When layered hexagonal AlN alloyed with Zn and Zr (16.7% and 16.7% of the cation sublattice, respectively), flat layers imposed (clamped to the wurtzite phase's (0001) plane at +2% biaxial strain, one quasi-random Al32Zn8Zr8N48 cell) is calculated with r2SCAN+rVV10 (remark: not checked against measurements), the energy relative to the wurtzite film is 199.6 meV per formula unit.
When layered hexagonal (held flat) Al0.75Sc0.25N with Hf on 6.25% of the cation sites and compensating vacancies on 2.08% of the cation sites (clamped to the wurtzite phase's (0001) plane at -1% biaxial strain, one quasi-random Al32Sc12Hf3N48 cell) is calculated with r2SCAN meta-GGA (remark: not checked against measurements), the energy relative to the wurtzite film is 262.8 meV per formula unit.
We ran r2SCAN+rVV10 on layered hexagonal AlN alloyed with Mg and Si (8.33% and 8.33% of the cation sublattice, respectively), flat layers imposed (clamped to the wurtzite phase's (0001) plane at 0% biaxial strain, one quasi-random Al40Mg4Si4N48 cell) (remark: not checked against measurements) and found that its energy relative to the wurtzite film is 420.6 meV per formula unit.